Simulation summary

Compound & Symmetry & Case & Functional & Result \\
\hline
GeSi5C6 & P3m1 & - & PET-OMat-S (machine-learned potential) & volume 11 Å³/atom \\
NaPtO6I & P312 & - & DFT (PBEsol) & static permittivity 8 \\
zinc-blende InP & F-43m & +1.2% shear strain between [110] and [001] & DFT (PBEsol) & energy relative to the unstrained cell 0.486 meV/atom; shear stress 0.521 GPa \\
Fr3YF6 & I4/m & - & r2SCAN meta-GGA & mean electron mass 0.41 m_e \\